Crystal  Symmetry  Case  Theory  Formation energy [eV/atom]
K2Pd2Sn  P-3m1  -  DFT (r2SCAN)  -0.34
Ag4In  I4/m  -  DFT (r2SCAN)  -0.04
MnSn  P6/mmm  -  DFT (r2SCAN)  -0.04
La6Mg22Al  Fm-3m  -  DFT (r2SCAN)  -0.10
YZr2N3  I4/mmm  -  DFT (LDA)  -2.10
AgIn2SbTe2  Cm  -  DFT (r2SCAN)  -0.31
Hg7As4Br6  Pa-3  no spin  r²SCAN+rVV10  -0.37
AgZn15O12S4  Cm  -  DFT (r2SCAN)  -1.30
PdIn7As8S32  C2  -  r²SCAN+rVV10  -0.26
AgPd5Te8  F-43m  -  DFT (r2SCAN)  -0.28
YPt3Ge  P4mm  -  r²SCAN+rVV10  -0.96
Ti2Sn  P63/mmc  -  DFT (r2SCAN)  -0.37